BaNCSCl [P2_1/m]
functional: HSE06
calculated widest gap in the density of states around EF: 5.159 eV
calculated E_LUMO − E_HOMO: 5.159 eV